orthorhombic copper germanium selenide (Imm2), molybdenum dopant on a copper site (Mo_Cu), 25% Mo-doped / OFR2 / density of states within about 0.4 eV of the Fermi level: 0.334 states/eV per atom
Rb3TeF (Pm-3m), arsenic dopant on a tellurium site (As_Te), site fraction 1/7 / DFT-r2SCAN / lattice constant a: 5.516 Å / mean distance from the doped site to its 12 nearest neighbours: 3.878 Å / change in volume per atom: -0.396 %
InTa3 (Pm-3n), cadmium dopant on an indium site (Cd_In), site fraction 1/8 / DFT-r2SCAN / density of states within about 0.4 eV of the Fermi level: 1.166 states/eV per atom
HfLi2Br6 (P-31m), neutral vacancy on the lithium sublattice (V_Li), 27-atom cell, chemical potentials of the pure elements / SevenNet-0+D3(BJ) (machine-learned potential) / defect formation energy: 2.90 eV
SnTl2SrCl6 (R3), selenium dopant on a chlorine site (Se_Cl) (site 2 of 2), site fraction 1/18 / DFT-r2SCAN / net spin moment of the cell: 1 μB / largest spin moment on one atom: 0.279 μB
In2AlB3P3Sb3 (P31m) / r²SCAN+D3(BJ) / volume: 20.6 Å³ per atom
AuYSrS3 (P21/m) / DFT-r2SCAN / energy of formation: -1.81 eV per atom
ZnMgSe2 (P3m1), phosphorus dopant on a selenium site (P_Se) (next to 1 Mg and 3 Zn), site fraction 1/18 / PET-OMat-S+D3(BJ) (machine-learned potential) / substitution energy: 1.57 eV